Simulation summary

- Ir(111)/β-YF3-structured YF3(001): r2SCAN+rVV10 with HSE06 band edges Schottky barrier height for electrons 5.10 eV
- Ca2AsI(0001)/Si(100) heterojunction, lattice match 4: r2SCAN+rVV10 with HSE06 band edges valence band lineup (film measured from the substrate) -0.0858 eV, conduction band lineup (film measured from the substrate) 0.903 eV
- MgI2 on SnSe: HSE06 with r2SCAN's spin-orbit shift calculated band gap Eg of the bottom layer 1.51 eV, calculated band gap Eg of the top layer 4.25 eV
- C2/m CuAl(11-2) on R-3m RbNdS2(10-14): r2SCAN+rVV10 with HSE06 band edges (remark: this method failed a lab check: a barrier's change between two metals on one substrate; 4f levels left out) Schottky barrier height for electrons 0.725 eV, Schottky barrier height for holes 2.35 eV
- Mo2N(001) on ScNiSb(100): r2SCAN+rVV10 with HSE06 band edges (remark: this method failed a lab check: a barrier's change between two metals on one substrate) Schottky barrier height for electrons 0.214 eV, Schottky barrier height for holes 0.146 eV
- P21/m Pt6Si5(001) on R-3m B6As(01-12): r2SCAN+rVV10 (remark: this method failed a lab check: work of separation) work of separation per unit area 3.41 J m⁻²
- Fm-3m BaF2(110) on F-43m LuNiSb(110): r2SCAN+rVV10 with HSE06 band edges valence band lineup (film measured from the substrate) -5.89 eV, conduction band lineup (film measured from the substrate) 2.60 eV
- HgI2(001)/SnO2(100): r2SCAN+rVV10 work of separation per unit area 0.213 J m⁻², minimum distance across the interface d_min 3.27 Å, interface dipole -0.488 eV